Simulation summary

| Formula | Method | Remark | Distance to the nearest Ta atom (at its lowest site) [Å] | Height above the clean surface's outermost atom (at its lowest site) [Å] | Bader charge (at its lowest site) [e] | Magnitude of its Hirshfeld spin moment (at its lowest site) [μB] |
|---|---|---|---|---|---|---|
| single W adatom on Ta(110) with Al in a quarter of its top layer | r²SCAN+rVV10 | the added element's arrangement is assumed | 2.46 | 1.38 | -1.22 | 0.00 |